Calculated properties

According to OFR2, Ba2Au2In (Immm) has a density of states within about 0.2 eV of the Fermi energy of 0.672 states/eV per atom.